DFT results

## Ba3Cd9In2 (Immm)
r2SCAN results
volume per atom: 28.3 Å³ per atom